Ge2Sb2Te5 [Cm], (010) surface, 9.0 Å film / r2SCAN (remark: doubtful: the cell's symmetry or starting geometry may have kept it from a lower structure) / mean distance to the nearest neighbour 2.780 Å / distance between the film's outermost nuclei 6.511 Å / shortest distance between two atoms 2.665 Å
SnSSe [Imma, No. 74] / r2SCAN / lattice constant a 7.471 Å / lattice constant b 7.691 Å / lattice constant c 10.62 Å / density 5.000 g/cm³ / mean distance to the nearest neighbour 2.630 Å / shortest distance between two atoms 2.592 Å
Ti<sub>3</sub>NbAl<sub>2</sub>C<sub>2</sub> [P3m1, No. 156], neutral antisite Al on the C sublattice (AlC) (next to 3 Nb and 3 Ti), 32 atoms per supercell / LDA / mean outward shift of the defect site's first shell of neighbours 0.213 Å / largest shift of a host atom 0.292 Å
PbSnTe<sub>3</sub> [R3m, No. 160] / PBE / volume 33.5 Å³/atom
InGa<sub>2</sub>AlO<sub>6</sub> [R3, No. 146], Cd dopant on an Al site (CdAl), site fraction 1/4 / PBEsol+D3(BJ) / net spin moment of the cell 1 μB / largest spin moment on one atom 0.099 μB
YRu<sub>2</sub>Si<sub>2</sub> [I4/mmm, No. 139] / PBE (remark: doubtful: it includes the strain energy of another functional's geometry) / formation energy -0.88 eV/atom
BiSbTe<sub>3</sub> [R3m, No. 160], two-dimensional crystal, 2-layer / vdW-DF (remark: doubtful) / ionization potential 4.86 eV
InAl<sub>2</sub>N<sub>3</sub> [Cm, No. 8], Si dopant on an In site (SiIn) (site 1 of 2), with 16.7% silicon / LDA / lattice constant a 11.82 Å / lattice constant b 3.190 Å / lattice constant c 7.568 Å / mean distance from the doped site to its 4 nearest neighbours 1.794 Å / change in volume per atom -1.938 %